Computed values

Formula & Symmetry & System & Method & Remark & Result \\
\hline
the gas-phase reaction Si(CH3)3(OCH3) + HOSiH2OSiH2OH → Si(CH3)3(OSiH2OSiH2OH) + CH3OH & - & path: proton relay through the neighboring OH; second reactant: a molecular model of a pair of neighbouring silanols; surface modeled: silica & transition-state theory with Eckart tunneling on PBE0-D3(BJ)//ωB97X-D3(BJ) & not checked against measurements; the direct proton transfer may be lower & log10 of the rate constant in cm³ molecule⁻¹ s⁻¹ (100 °C, high-pressure limit) -33.4; log10 of the rate constant in cm³ molecule⁻¹ s⁻¹ (200 °C, high-pressure limit) -30.1; log10 of the rate constant in cm³ molecule⁻¹ s⁻¹ (300 °C, high-pressure limit) -27.9; log10 of the rate constant in cm³ molecule⁻¹ s⁻¹ (400 °C, high-pressure limit) -26.4 \\
Si–Si bond oxidation in SiHF$_2$-SiH$_3$ (Si cluster model) by aqueous HO$_2$⁻ & - & stepwise oxidative pathway, 1 M etchant, 3 added explicit waters & LC-ωPBE-D3(BJ)/SMD//B3LYP-D4 & this method missed its lab check; the vibrations don't confirm a saddle & Gibbs energy of the third transition state relative to the separated reactants (Si-O forms and Si-O breaks, 25 °C) 20.1 kJ/mol \\
protonolysis reaction ScCl3(g) + H2O2(g) → Sc(OOH)Cl2(g) + HCl(g) & - & - & PW6B95-D3(BJ)//ωB97X-D3(BJ) & the same calculation in ωB97M-V missed its lab check on transition metals' reaction enthalpies & reaction enthalpy at 298 K -14.6 kJ/mol \\
gas-phase reaction Co(MeCp)(CO)2 + H2 → CoH(CO)2 + MeCpH & - & - & PBE0-D3(BJ) & not checked against measurements; a ground state's spin is unsure & reaction enthalpy at 298 K 204.9 kJ/mol; reaction entropy at 298 K and 1 bar 97 J/(mol K) \\
gas-phase dissociative ionization e⁻ + CoCl2(NMe3) → CoCl2⁺ + NMe3 + 2 e⁻ & - & - & PBE0-D3(BJ)//ωB97X-D3(BJ) & not checked against measurements & thermochemical threshold energy at 0 K 11.69 eV \\
an isolated pair of neutral Cd and I atoms & - & lowest electronic state found, head-on collision, by centre-of-mass energy & scalar-relativistic Hartree-Fock & not checked against measurements & distance of closest approach (at 1000 eV) 0.733 Å; distance of closest approach (at 3000 eV) 0.528 Å \\
hexagonal TaSi$_2$ (tantalum disilicide) & P6$_2$22 & Ta–Si vacancy pair & r²SCAN & not checked against measurements & binding energy (positive if they attract) (Si vacancy and Ta vacancy) 0.07 eV \\
interstitial O near the interface of SiO2 on Si(001) under 1.5% biaxial compression & - & 0.1 Å into the Si from interface 1, bonded to 2 Si at charge 0, bonded to 2 Si at charge -2, Fermi level at the VBM of Si, against O2 molecules & HSE & one site in one model; not checked against measurements & formation energy (charge 0) -3.88 eV; formation energy (charge -2) 0.68 eV \\
CH$_3$C(CH)CH$_2$* → CH$_3$CCH* + CH$_2$* on Cu(111) & - & - & optB88-vdW//rev-vdW-DF2 & not checked against measurements & reaction energy (each species adsorbed separately) 1.10 eV \\
gaseous CdMe & - & name: methylcadmium & binary-encounter-Bethe (BEB) theory on Hartree-Fock orbitals with an ωB97M-V threshold & not checked against measurements & electron-impact ionization rate coefficient (Maxwellian electrons, kT = 2 eV) 8.2e-16 m³/s; electron-impact ionization rate coefficient (Maxwellian electrons, kT = 3 eV) 4e-15 m³/s; electron-impact ionization rate coefficient (Maxwellian electrons, kT = 5 eV) 1.7e-14 m³/s; electron-impact ionization rate coefficient (Maxwellian electrons, kT = 10 eV) 6.7e-14 m³/s \\
gas-phase reaction ZnMe(OEt) → ZnMe(OH) + C2H4 & - & - & ωB97M-V//PBE0-D3(BJ) & not checked against measurements & reaction enthalpy at 298 K 47.6 kJ/mol; Gibbs energy of reaction at 298 K and 1 bar 4 kJ/mol; Gibbs energy of reaction at 500 K and 1 bar -28 kJ/mol; Gibbs energy of reaction at 700 K and 1 bar -60 kJ/mol \\
the transition state of the gas-phase reaction Hf(CH3O)(MeCp)2(CH3) + SiH3NHSiH3 → Hf(N(SiH3)2)(CH3O)(MeCp)(CH3) + MeCpH & - & singlet path; second reactant: a molecular model of an imide bridge; surface modeled: silicon nitride; MeCpH: 1-methylcyclopentadiene & ωB97X-D3(BJ) & - & Hf-C distance (breaking bond) 2.66 Å; Hf-C Mayer bond order (breaking bond) 0.65; H-N distance (breaking bond) 1.42 Å; H-N Mayer bond order (breaking bond) 0.27; Hf-N distance (forming bond) 2.23 Å; Hf-N Mayer bond order (forming bond) 0.56 \\
gas-phase dissociation GeH2(PMe3) → GeH2 + PMe3 & - & - & PBE0-D3(BJ)//ωB97X-D3(BJ) & not checked against measurements & bond dissociation energy at 0 K 1.63 eV \\
amorphous In-Ga oxide (In:Ga = 1:2) & - & In atom (bonded to 5 O; 3.56 Å from the defect) at an O vacancy holding two H (charge 0; as two H on metals; the missing O was bonded to 4 Ga; nearest metals Ga at 1.6 Å, Ga at 2.1 Å, Ga at 2.3 Å, Ga at 2.3 Å and Ga at 3.2 Å) & HSE06 on r2SCAN geometries & such values missed their lab check, which had only other elements; a learned potential made the glass & quadrupole coupling C_Q of ¹¹⁵In -278 MHz \\
a-In–Ga–Zn–O with cation ratio In:Ga:Zn = 1:1:4 & - & Zn atom (bonded to 5 O at 2.03 to 2.31 Å), quenched, defect-free, sample ID 1 & LAK on r2SCAN geometries & such values missed their lab check; a learned potential made the glass & quadrupole coupling C_Q of ⁶⁷Zn 28.0 MHz \\
parallel bilayer of PtS2 on H-MoTe2 in AbA CaB stacking & - & stacking listed bottom to top, anions in uppercase, layers strained to a common in-plane lattice constant & optB86b-vdW & not checked against measurements & electrostatic potential step (vacuum above minus below) -270.2 mV; interlayer shear mode of rigid layers 16.1 cm-1; interlayer breathing mode of rigid layers 26.9 cm-1 \\
dissociation of adsorbed TiNBr into adsorbed TiN and Br on N/Ti-terminated TiN(100) & - & - & r2SCAN+rVV10//rev-vdW-DF2 & this method puts whole depositions too far uphill & reaction energy (each species adsorbed separately) 1.19 eV \\
amorphous In-Ga-Zn oxide (In:Ga:Zn = 1:3:2) & - & Ga atom (bonded to 4 O; 2.72 Å from the defect) at interstitial H (charge -1; as H on metal; nearest metals In at 1.8 Å, Ga at 2.7 Å, Ga at 2.7 Å, Zn at 2.8 Å and Zn at 2.9 Å) & LAK on r2SCAN geometries & such values missed their lab check; a learned potential made the glass; usually not the lowest form at this charge & quadrupole coupling C_Q of ⁷¹Ga -18.6 MHz \\
H-terminated Si(111) (one H per surface Si atom) & - & etch step (*Si)3Si• + NF3(g) → (*Si)3SiF + NF2(g) (the dangling bond taking F from NF3), 1.15 nm² slab model & HSE06-D3(BJ)//r2SCAN+rVV10 & its k-points omit Γ, so the gap may be too wide & lowest unoccupied level of the slab (after the step, with any gaseous product gone, relative to vacuum) -3.66 eV \\
tetragonal Pd$_5$HgP & P4/mmm & crystal structure from r2SCAN & r2SCAN with spin–orbit coupling & - & product ρλ of resistivity and mean free path (constant mean free path, along a) 14.7 ×10⁻¹⁶ Ω m²; product ρλ of resistivity and mean free path (constant mean free path, along c) 12.9 ×10⁻¹⁶ Ω m²; product ρλ of resistivity and mean free path (constant mean free path, from the conductivity's mean over directions) 14.0 ×10⁻¹⁶ Ω m² \\
cubic AlAs (aluminum arsenide) & F$\bar{4}$3m & slip by 1/2[1$\bar{1}$0] on the (111) plane, on the shuffle plane, 3% out-of-plane compression, constant-stress work term included & PBEsol on r2SCAN geometries & not checked against measurements & unstable stacking fault energy (relaxed only along the normal) 1005 mJ/m² \\
α-Al2O3 & R-3c & In on Al's site, neutral, 1e20 defects/cm³ & HSE06 (partly with r2SCAN force constants) + T-matrix and Boltzmann transport & the same calculation in r2SCAN missed its lab check & mean phonon-defect scattering rate from the force-constant change alone (2 THz) 0.16 ns⁻¹; mean phonon-defect scattering rate from the force-constant change alone (3 THz) 0.90 ns⁻¹; mean phonon-defect scattering rate from the force-constant change alone (4 THz) 3.2 ns⁻¹; mean phonon-defect scattering rate from the force-constant change alone (6 THz) 29 ns⁻¹; mean phonon-defect scattering rate from the force-constant change alone (8 THz) 75 ns⁻¹; mean phonon-defect scattering rate from the force-constant change alone (12 THz) 96 ns⁻¹ \\
Ruddlesden-Popper-type Sr$_4$Ti$_3$O$_{10}$ & - & (001) film at +2% biaxial strain, space group Aea2, the ideal Ruddlesden-Popper cell's axes a ≤ b, single domain at 0 K and fixed strain & GGA-PBEsol & the same calculation in r2SCAN+rVV10 missed its lab check; the cell is polar, so this may be a frozen ferroelectric's response & permittivity between fields of ±1 MV/cm (normal to the film) 30.4; polarization induced by 1 MV/cm (normal to the film) 2.61 μC/cm²; energy density stored at 1 MV/cm (normal to the film) 1.30 J/cm³ \\
gas-phase dissociation CH2NHMe⁺ → CH2=NH + CH3⁺ & - & parent molecule: methylaminomethyl radical & ωB97M-V//ωB97X-D3(BJ) & not checked against measurements & dissociation energy at 0 K 4.81 eV \\